Crystal & Space group & experiment & Method & Remark & Result \\
\hline
SrAu$_{2}$Zn$_{2}$ & P4/nmm, tetragonal & - & PET-OMat-S (machine-learned potential) & - & C44 9.10 GPa; Hill-averaged Poisson ratio 0.420; polycrystalline P-wave velocity 2.864 km s⁻¹; shear sound speed (polycrystalline) 1.066 km s⁻¹; Debye temperature from elastic constants 128.4 K \\
ScTiTaO6 & P42nm & - & SevenNet-0+D3(BJ) (machine-learned potential) & - & C44 78.88 GPa; Hill-averaged Poisson ratio 0.320; polycrystalline P-wave velocity 7.317 km s⁻¹; shear sound speed (polycrystalline) 3.766 km s⁻¹; Debye temperature from elastic constants 556.6 K \\
BaFeRhP$_{2}$ & I$\bar{4}$m2, tetragonal & - & SevenNet-0 (machine-learned potential) & - & C44 18.86 GPa; Hill-averaged Poisson ratio 0.335; polycrystalline P-wave velocity 3.997 km s⁻¹; shear sound speed (polycrystalline) 1.992 km s⁻¹; Debye temperature from elastic constants 247.5 K \\
Pt$_{5}$Pd$_{3}$ & P4/mmm, tetragonal & - & EAM (force field) & - & C44 80.82 GPa; Hill-averaged Poisson ratio 0.392; polycrystalline P-wave velocity 4.431 km s⁻¹; shear sound speed (polycrystalline) 1.871 km s⁻¹; Debye temperature from elastic constants 256.4 K \\
SrRh2Sn2 & P4/nmm & - & PET-OMAD-S (machine-learned potential) & - & C44 28.63 GPa; Hill-averaged Poisson ratio 0.364; polycrystalline P-wave velocity 4.119 km s⁻¹; shear sound speed (polycrystalline) 1.905 km s⁻¹; Debye temperature from elastic constants 229.5 K \\
AgBSe2 & I-42d & - & MACE-MPA-0 (machine-learned potential) & doubtful: the cell is unstable against strain in DFT & C44 20.27 GPa; Hill-averaged Poisson ratio 0.382; polycrystalline P-wave velocity 4.044 km s⁻¹; shear sound speed (polycrystalline) 1.765 km s⁻¹; Debye temperature from elastic constants 220.4 K \\
Ti2Pt3Cu3 & R32 & - & EAM (force field) & - & C44 50.38 GPa; Hill-averaged Poisson ratio 0.401; polycrystalline P-wave velocity 4.161 km s⁻¹; shear sound speed (polycrystalline) 1.694 km s⁻¹; Debye temperature from elastic constants 236.6 K \\
Mg$_{3}$Y$_{3}$CuZn$_{2}$ & P$\bar{6}$2m, hexagonal & - & PET-OMat-S (machine-learned potential) & - & C44 38.46 GPa; Hill-averaged Poisson ratio 0.334; polycrystalline P-wave velocity 4.362 km s⁻¹; shear sound speed (polycrystalline) 2.176 km s⁻¹; Debye temperature from elastic constants 258.4 K \\
CdIn$_{4}$As$_{4}$Se & R3m, rhombohedral & - & PET-OMAD-S (machine-learned potential) & - & C44 20.15 GPa; Hill-averaged Poisson ratio 0.307; polycrystalline P-wave velocity 3.894 km s⁻¹; shear sound speed (polycrystalline) 2.055 km s⁻¹; Debye temperature from elastic constants 224.5 K \\
MnIrSi$_{2}$ & C2/m, monoclinic & - & MACE-MPA-0 (machine-learned potential) & - & C44 76.71 GPa; Hill-averaged Poisson ratio 0.363; polycrystalline P-wave velocity 5.600 km s⁻¹; shear sound speed (polycrystalline) 2.594 km s⁻¹; Debye temperature from elastic constants 381.1 K \\
CaHfN$_{2}$ & R$\bar{3}$m, rhombohedral & - & r2SCAN & - & C44 124.7 GPa; Hill-averaged Poisson ratio 0.193; polycrystalline P-wave velocity 6.893 km s⁻¹; shear sound speed (polycrystalline) 4.253 km s⁻¹; Debye temperature from elastic constants 594.5 K \\
Cd$_{2}$OSe & I$\bar{4}$2d, tetragonal & - & MACE-MPA-0 (machine-learned potential) & - & C44 26.72 GPa; Hill-averaged Poisson ratio 0.380; polycrystalline P-wave velocity 3.778 km s⁻¹; shear sound speed (polycrystalline) 1.664 km s⁻¹; Debye temperature from elastic constants 198.8 K \\
RuCoAg$_{2}$ & P$\bar{3}$m1, trigonal & - & SevenNet-l3i5 (machine-learned potential) & - & C44 18.72 GPa; Hill-averaged Poisson ratio 0.391 \\
PdTl2Br2Cl4 & I4/mmm & - & PET-MAD-S 1.6 (machine-learned potential) & - & C44 11.22 GPa; Hill-averaged Poisson ratio 0.289; polycrystalline P-wave velocity 2.310 km s⁻¹; shear sound speed (polycrystalline) 1.259 km s⁻¹; Debye temperature from elastic constants 138.5 K \\
ZrTiGe & P-62m & - & PET-MAD-S 1.6 (machine-learned potential) & - & C44 72.67 GPa; Hill-averaged Poisson ratio 0.272; polycrystalline P-wave velocity 5.409 km s⁻¹; shear sound speed (polycrystalline) 3.026 km s⁻¹; Debye temperature from elastic constants 380.3 K \\
Ti$_{3}$Co$_{2}$Cu$_{3}$ & P$\bar{6}$2m, hexagonal & - & EAM (force field) & - & C44 67.78 GPa; Hill-averaged Poisson ratio 0.359; polycrystalline P-wave velocity 4.674 km s⁻¹; shear sound speed (polycrystalline) 2.192 km s⁻¹; Debye temperature from elastic constants 301.7 K \\
Co$_{2}$CuAl$_{2}$ & I4/mmm, tetragonal & - & MACE-MPA-0 (machine-learned potential) & doubtful: it relaxed to a cell whose proportions differ from the given one's by over 8% & C44 105.6 GPa; Hill-averaged Poisson ratio 0.323; polycrystalline P-wave velocity 6.036 km s⁻¹; shear sound speed (polycrystalline) 3.085 km s⁻¹; Debye temperature from elastic constants 448.6 K \\
AgCu$_{5}$ & P4/mmm, tetragonal & - & EAM (force field) & - & C44 70.37 GPa; Hill-averaged Poisson ratio 0.348; polycrystalline P-wave velocity 4.726 km s⁻¹; shear sound speed (polycrystalline) 2.282 km s⁻¹; Debye temperature from elastic constants 326.7 K \\
Ca$_{2}$HFCl$_{2}$ & P$\bar{4}$m2, tetragonal & - & r²SCAN+D3(BJ) & - & C44 38.53 GPa; Hill-averaged Poisson ratio 0.261; polycrystalline P-wave velocity 5.852 km s⁻¹; shear sound speed (polycrystalline) 3.330 km s⁻¹; Debye temperature from elastic constants 432.1 K \\
SrCa$_{2}$Ni$_{9}$ & R$\bar{3}$m, rhombohedral & - & SevenNet-l3i5 (machine-learned potential) & - & C44 48.14 GPa; highest zone-center phonon frequency of the computed cell 262.8 cm^-1; ΔH$_{mix}$ relative to CaNi$_{3}$ (R$\bar{3}$m) and SrNi$_{3}$ (R$\bar{3}$m) -9.281 meV/atom; Hill-averaged Poisson ratio 0.307; polycrystalline P-wave velocity 5.003 km s⁻¹; shear sound speed (polycrystalline) 2.639 km s⁻¹ \\
BaAg$_{2}$BSe$_{4}$ & I$\bar{4}$2m, tetragonal & - & SevenNet-0 (machine-learned potential) & - & C44 10.46 GPa; Hill-averaged Poisson ratio 0.373; polycrystalline P-wave velocity 3.104 km s⁻¹; shear sound speed (polycrystalline) 1.399 km s⁻¹; Debye temperature from elastic constants 160.5 K \\
La$_{2}$YP$_{2}$ & P4/mbm, tetragonal & - & PET-OMAD-S (machine-learned potential) & - & C44 36.88 GPa; highest zone-center phonon frequency of the computed cell 266.9 cm^-1; Hill-averaged Poisson ratio 0.290; polycrystalline P-wave velocity 4.531 km s⁻¹; shear sound speed (polycrystalline) 2.463 km s⁻¹; Debye temperature from elastic constants 281.4 K \\
Ta2AuAl & P4/mmm & - & MACE-MPA-0 (machine-learned potential) & - & C44 106.2 GPa; Hill-averaged Poisson ratio 0.347; polycrystalline P-wave velocity 4.302 km s⁻¹; shear sound speed (polycrystalline) 2.084 km s⁻¹; Debye temperature from elastic constants 271.3 K \\
Mg2Pt3Si & R-3m & - & PET-OMAD-S (machine-learned potential) & - & C44 49.05 GPa; Hill-averaged Poisson ratio 0.306; polycrystalline P-wave velocity 4.665 km s⁻¹; shear sound speed (polycrystalline) 2.465 km s⁻¹; Debye temperature from elastic constants 326.4 K \\
LiCuAl$_{2}$Se$_{4}$ & I$\bar{4}$2m, tetragonal & - & PBEsol+D3 & - & C44 26.51 GPa; Hill-averaged Poisson ratio 0.341; polycrystalline P-wave velocity 4.611 km s⁻¹; shear sound speed (polycrystalline) 2.267 km s⁻¹; Debye temperature from elastic constants 272.4 K \\
chalcopyrite zinc germanium arsenide & - & transverse speed of sound = 2.73 km/s, Debye temperature = 263 K (from elastic constants) & PET-MAD-S 1.6 (machine-learned potential) & - & C44 51.20 GPa; Hill-averaged Poisson ratio 0.249; polycrystalline P-wave velocity 4.700 km s⁻¹; shear sound speed (polycrystalline) 2.716 km s⁻¹; Debye temperature from elastic constants 317.4 K \\
Au3Sn4 & C2/m & - & SevenNet-l3i5 (machine-learned potential) & - & C44 6.92 GPa; Hill-averaged Poisson ratio 0.448; polycrystalline P-wave velocity 2.685 km s⁻¹; shear sound speed (polycrystalline) 0.827 km s⁻¹; Debye temperature from elastic constants 96.07 K \\
Y2Sc2CSb2 & I4/mmm & - & PET-MAD-S 1.6 (machine-learned potential) & - & C44 24.81 GPa; Hill-averaged Poisson ratio 0.256; polycrystalline P-wave velocity 4.849 km s⁻¹; shear sound speed (polycrystalline) 2.776 km s⁻¹; Debye temperature from elastic constants 324.9 K \\
Ta2NbMo5 & I4/mmm & - & SevenNet-l3i5 (machine-learned potential) & - & C44 48.32 GPa; Hill-averaged Poisson ratio 0.404; polycrystalline P-wave velocity 5.164 km s⁻¹; shear sound speed (polycrystalline) 2.073 km s⁻¹; Debye temperature from elastic constants 273.6 K \\
La$_{2}$Ir$_{3}$Ni & R$\bar{3}$m, rhombohedral & - & SevenNet-l3i5 (machine-learned potential) & - & C44 33.87 GPa; highest zone-center phonon frequency of the computed cell 202.2 cm^-1; Hill-averaged Poisson ratio 0.372; polycrystalline P-wave velocity 3.897 km s⁻¹; shear sound speed (polycrystalline) 1.761 km s⁻¹; Debye temperature from elastic constants 222.7 K \\
Au2CuZn4 & R-3m & - & PET-OMat-S (machine-learned potential) & - & C44 10.72 GPa; Hill-averaged Poisson ratio 0.450; polycrystalline P-wave velocity 3.236 km s⁻¹; shear sound speed (polycrystalline) 0.977 km s⁻¹; Debye temperature from elastic constants 130.4 K \\
La$_{2}$CoAlO$_{6}$ & R$\bar{3}$, rhombohedral & - & MACE-MPA-0 (machine-learned potential) & - & C44 28.88 GPa; Hill-averaged Poisson ratio 0.396; polycrystalline P-wave velocity 5.232 km s⁻¹; shear sound speed (polycrystalline) 2.172 km s⁻¹; Debye temperature from elastic constants 323.0 K \\